Crystal & Space group & Method & Hole effective mass at 20° from [111] [m₀] & Hole effective mass at 12° from [1−1−1] [m₀] & Hole effective mass at 13° from [01−1] [m₀] \\
\hline
MgMn5Cr(PO4)6 & P1 & r2SCAN+U & 4.6 & 9.3 & 17 \\